{"formula": "PdKCsH₂", "sg": "#107", "case": "neutral K_Cs defect, 25-atom cell, chemical potentials of the pure elements", "xc": "rSCAN", "remark": "doubtful: it includes the strain energy of another functional's geometry", "formation energy [eV]": -0.07}
{"formula": "Sr2Ni4SnSb3", "sg": "P-4m2", "case": "neutral Sb vacancy (4-fold site), 30-atom cell, from the pure elements", "xc": "r2SCAN-L", "remark": "doubtful: it includes the strain energy of another functional's geometry", "formation energy [eV]": 1.81}